DFT results

Q: What does PBE give for Mo (110) (film 17.9 angstroms in thickness)?
A: The DOS within ~0.2 eV of E_F is 0.788 states/eV per atom.

Task: estimate the r2SCAN result for YNi2B2C (100) [I4/mmm, #139] (film 7.1 angstroms in thickness).
Answer: DOS within ~0.2 eV of E_F 0.453 states/eV per atom

Task: estimate the optB86b-vdW result for WPb2 (0001) [P6222, #180] (film 12.7 angstroms in thickness).
Answer: DOS within ~0.2 eV of E_F 0.864 states/eV per atom

Q: What does PBEsol give for a (100) film of TaWGe2Si2 (thickness: approx. 8 Å, indexing: ordered cell, substitution: Sn for outermost Ge)?
A: The DOS within ~0.2 eV of E_F is 0.583 states/eV per atom.

Task: estimate the PBE result for the (001) surface of B20 MnSi [P213] (9.0 Å film).
Answer: DOS within ~0.2 eV of E_F 0.543 states/eV per atom, spin polarization near E_F -40.95 % and maximum site-projected spin moment 2.723 μ_B

Task: estimate the optB88-vdW result for bct In (001) (film 13.7 angstroms in thickness) (remark: doubtful).
Answer: DOS within ~0.2 eV of E_F 0.503 states/eV per atom

Q: What does WC give for the (10-11) surface of hcp Y [P63/mmc] (10.9 Å film)?
A: The DOS within ~0.2 eV of E_F is 2.127 states/eV per atom.

Task: estimate the LDA result for ordered NiS0.5Te0.5 [R3m, #160].
Answer: DOS within ~0.2 eV of E_F 0.604 states/eV per atom and mean Fermi speed 4.957 10⁵ m/s

Task: estimate the PBE result for MnPtTe2 [P-3m1].
Answer: DOS within ~0.2 eV of E_F 0.588 states/eV per atom, spin polarization near E_F -8.74 % and maximum site-projected spin moment 3.739 μ_B

Q: What does r2SCAN give for the (100) surface of Au9HgSn2 [C2] (13.1 Å film)?
A: The DOS within ~0.2 eV of E_F is 0.274 states/eV per atom.

Task: estimate the PBEsol result for BaTl2 (11-20) [P63/mmc, #194] (film 10.5 angstroms in thickness).
Answer: DOS within ~0.2 eV of E_F 0.778 states/eV per atom

Q: What does PBEsol give for a (11-20) film of Bi (t ≈ 12 Å, outermost Bi atoms replaced with Sn)?
A: The DOS within ~0.2 eV of E_F is 0.608 states/eV per atom.